## rock-salt YbS [Fm-3m]
BEEF-vdW results
isotropic modulus of rigidity: 45.8 GPa
E (polycrystalline average): 106 GPa
ν_iso: 0.164
stiffness matrix element C11: 139 GPa
stiffness matrix element C12: 9.5 GPa
stiffness matrix element C13: 9.5 GPa

## perovskite YTiO₃ [Pnma, no. 62]
HSE06 results
incompressibility: 190 GPa
expt.: bulk modulus = 163 GPa (GdFeO3-type perovskite, isothermal, from high-pressure compression)

## As2 Ba1 Mn2 [I4/mmm, no. 139]
r2SCAN results
E_form: -0.99 eV atom⁻¹

## kotoite-type Mg₃(BO₃)₂
HSE06 results
E_form: -2.76 eV atom⁻¹

## Ba2 Cl1 Cs1 S4 Sn1 [P2₁/c, no. 14]
revPBE+D3 results
E_form: -1.67 eV atom⁻¹

## rhombohedral Bi₂Te₃ [R3̄m, no. 166], after r2SCAN+rVV10 structural relaxation
HSE06 results
calculated band-gap energy: 0.85 eV
expt.: band gap = 0.15 eV (0 K)

## C14 Laves phase TaFe₂
PBE0 results
cell parameter a: 4.941 Å
unit-cell parameter c: 8.027 Å
expt.: a = 4.8, c = 7.84 Å (MgZn2 type (C14))

## wurtzite CdS [P63mc]
BLYP results
cell parameter a: 4.272 Å
unit-cell parameter c: 6.968 Å
expt.: a = 5.83 Å

## Lu1 Na1 S2 [R3̄m, no. 166]
vdW-DF-cx results
E_form: -1.91 eV atom⁻¹

## wurtzite-stannite Cu₂CdSiS₄
BLYP results
calculated band-gap energy: 0.71 eV
expt.: band gap = 2.45 eV (wurtz-stannite, 300 K, indirect)

## defect chalcopyrite CdGa2S4 [I-4], on the r2SCAN structure
r2SCAN with spin-orbit coupling results
calculated band-gap energy: 2.70 eV
expt.: band gap = 3.44 eV (single crystal, photoelectric measurements)

## cubic CoO [Fm3̄m, no. 225]
r2SCAN+rVV10 results
E_form: -1.11 eV atom⁻¹
expt.: formation enthalpy = -237.9 kJ/mol

## K3B6O10Br [R3m], on the r2SCAN structure
QSGW results
calculated lowest direct bandgap: 9.61 eV

## K2Mo2O7 [P-1]
r2SCANh results
E_form: -2.22 eV atom⁻¹

## Cs2AgF4 [Cmce]
HSEsol results
spin moment per Ag atom: 0.60 μ_B

## delta-WC, with r2SCAN cell and atomic positions
RPA results
binding energy per atom relative to free atoms: 7.99 eV atom⁻¹
expt.: cohesive energy = 376 kcal/mol